Simulation summary

We ran PBEsol on HSE06 geometries on the C<sub>Al</sub>–N<sub>O</sub> center in corundum (Al<sub>2</sub>O<sub>3</sub>) (charge -1, spin 1/2, about C1 symmetry, nucleus: Al with 5 O at 1.76 to 2.08 Å and 1 N at 1.99 Å, 2.96 Å from the atom with the most spin) (remark: this charge is never the stable one) and found that its e²qQ/h of ²⁷Al is -4.93 MHz and its N↑ − N↓ in the atom's Voronoi cell is 0.024 electrons.

We ran r2SCAN on HSE06 geometries on P<sub>Al</sub> in wurtzite AlN (charge +1, spin 1/2, about Cs symmetry, nucleus: Al with 4 N at 1.86 to 1.93 Å, 3.15 Å from the atom with the most spin, mean of 2 alike) (remark: this charge is never the stable one) and found that its e²qQ/h of ²⁷Al is 5.24 MHz and its N↑ − N↓ in the atom's Voronoi cell is 0.015 electrons.